DFT results

formula; space group; theory; remark; a-axis electron mean free path at 295 K, ρλ/ρph [nm]; phonon-limited electron mean free path at 295 K along the c axis, calculated as ρλ divided by the phonon-limited resistivity [nm]; current-weighted average electronic mean free path in the a direction at 295 K [nm]; c-axis electron mean free path at 295 K (current-weighted average) [nm]
Ag2SrSi2; #139; r²SCAN + SOC + Boltzmann transport; the same calculation in r2SCAN missed its lab check; 14.6; 16.4; 15.2; 16.4